| Compound | Symmetry | Case | Method | Remark | Result |
|---|---|---|---|---|---|
| PtIn2 | Fm-3m | W substituting for In, 1 in 16 | HSE06 | - | DOS within ~0.4 eV of EF 0.419 states/eV per atom |
| hexagonal Ti4SiC2Sb | No. 187 | neutral C-site vacancy (V_C), 32-atom simulation cell | MS-B86bl | - | DOS within ~0.4 eV of EF 0.556 states/eV per atom |
| Sn7C | P-4m2 | - | BEEF-vdW | - | DOS within ~0.4 eV of EF 0.273 states/eV per atom |
| rhombohedral rhodium nickel silicide Rh4NiSi2 | No. 166 | Ge substitutional on Si (Ge_Si), 1 out of 8 | PBEsol | - | DOS within ~0.4 eV of EF 0.824 states/eV per atom |
| orthorhombic La2PdCu3 intermetallic | No. 69 | - | PBEsol | - | DOS within ~0.4 eV of EF 0.610 states/eV per atom |
| hexagonal YRh3Cu2 intermetallic | No. 191 | neutral O interstitial (O_i), 36-atom simulation cell | PBEsol | - | DOS within ~0.4 eV of EF 0.919 states/eV per atom |
| tetragonal TiPd2Zn3 intermetallic | No. 99 | - | HSE06 | - | DOS within ~0.4 eV of EF 0.348 states/eV per atom; spin polarization near the Fermi level 7.03 %; highest spin magnetic moment among all atomic sites 0.716 Bohr magnetons |
| tetragonal La9AlSn2 intermetallic | No. 123 | neutral antisite Al on the Sn sublattice (Al_Sn), 24-atom simulation cell | r²SCAN+SOC | - | DOS within ~0.4 eV of EF 1.143 states/eV per atom |
| TiHfZrTaSe8 | P2/m | - | LDA | - | DOS within ~0.4 eV of EF 0.396 states/eV per atom |
| Mg2Ni3As | P63/mmc | - | rev-vdW-DF2 | - | DOS within ~0.4 eV of EF 0.523 states/eV per atom |
| inverse Heusler Mn2CoGe | F-43m | Pb substituting for Ge, 1 in 8 | r2SCAN | doubtful: the average over energy may be far from the value at the Fermi level itself, and can even change the other way | DOS within ~0.4 eV of EF 0.531 states/eV per atom; spin polarization near the Fermi level -30.07 % |
| rhombohedral indium telluride In3Te4 | No. 166 | Re substitutional on In (Re_In) (site 2 of 2), 1 out of 12 | r²SCAN+rVV10 | - | DOS within ~0.4 eV of EF 0.340 states/eV per atom |
| trigonal Ru3Co6Cu5 intermetallic | No. 156 | Rh substitutional on Co (Rh_Co) (site 5 of 6), 5.56% Rh-doped | PBEsol | doubtful | DOS within ~0.4 eV of EF 0.965 states/eV per atom; spin polarization near the Fermi level -23.08 %; highest spin magnetic moment among all atomic sites 1.655 Bohr magnetons |
| 4Hb-tantalum disulphide | - | Pt substitutional on Ta (Pt_Ta) (site 1 of 2), 1 out of 12 | r²SCAN+D3(BJ) | - | DOS within ~0.4 eV of EF 0.468 states/eV per atom |
| orthorhombic MoZrSi4C6 | No. 25 | Sc substitutional on Zr (Sc_Zr), 1 out of 4 | r2SCAN | - | DOS within ~0.4 eV of EF 0.194 states/eV per atom |
| cubic ordered In0.75Ga0.25P | No. 221 | - | r2SCAN | - | DOS within ~0.4 eV of EF 0.431 states/eV per atom |
| cubic MgNbIrNi intermetallic | No. 216 | Ru substitutional on Ir (Ru_Ir), 1 out of 8 | r2SCAN | - | DOS within ~0.4 eV of EF 0.805 states/eV per atom |
| hexagonal chromium tin oxide CrSnO2 | No. 194 | Pb substitutional on Sn (Pb_Sn), 1 out of 8 | HSE06 | - | DOS within ~0.4 eV of EF 0.105 states/eV per atom; spin polarization near the Fermi level 2.58 %; M_tot per cell 23.84 Bohr magnetons; highest spin magnetic moment among all atomic sites 2.669 Bohr magnetons |
| monoclinic Ru4Ag2CuNi5 intermetallic | No. 8 | - | r2SCAN | - | DOS within ~0.4 eV of EF 0.907 states/eV per atom; spin polarization near the Fermi level -14.67 %; highest spin magnetic moment among all atomic sites 1.469 Bohr magnetons |
| CoMn2S4 | C2/m | - | PBEsol | not the ground state | DOS within ~0.4 eV of EF 0.666 states/eV per atom; spin polarization near the Fermi level 2.60 %; G_VRH 84.04 GPa; VRH-averaged elastic modulus E 203.8 GPa; highest zone-center phonon frequency of the computed cell 419.3 cm-1; highest spin magnetic moment among all atomic sites 1.337 Bohr magnetons |
| CuZn2Al | I4/mmm | neutral Zn vacancy, 36-atom cell | r2SCAN | - | DOS within ~0.4 eV of EF 0.321 states/eV per atom |
| C54 titanium disilicide | No. 70 | Ru substitutional on Si (Ru_Si), 1 out of 24 | r2SCAN | - | DOS within ~0.4 eV of EF 0.396 states/eV per atom |
| Mg2IrAl3 | R-3m | neutral Mg-on-Al antisite, 24-atom cell | rev-vdW-DF2 | - | DOS within ~0.4 eV of EF 0.327 states/eV per atom |
| Fe4Pt3Pd | P4/mmm | neutral Pt-on-Fe antisite, 32-atom cell | r²SCAN+rVV10 | - | DOS within ~0.4 eV of EF 0.609 states/eV per atom; spin polarization near the Fermi level -53.63 %; M_tot per cell 54.44 Bohr magnetons; highest spin magnetic moment among all atomic sites 3.355 Bohr magnetons |